Calculated properties

## GeMn$_{16}$Sn (space group C2/m, #12), +2.4% [010] uniaxial strain
PET-OMat-S (machine-learned potential) results
strain energy E$_s$: 3.723 meV atom⁻¹
axial stress under uniaxial loading (tensile positive): 4.036 GPa

## MnCuGa2 (space group P4/mmm)
MS2 results
E$_f$: -0.15 eV atom⁻¹